Computed values

1. KRbPd3Te4 in Fdd2: r2SCAN volume 31.3 Å3/atom
2. monoclinic Ga$_2$AlAs$_3$ in Cm, neutral interstitial oxygen (O$_\text{i}$), -1.6% equibiaxial strain in (10$\bar{1}$0) ∥ cubic {211}, supercell size: 24 atoms, pure elemental reservoirs: PBE defect formation energy -1.42 eV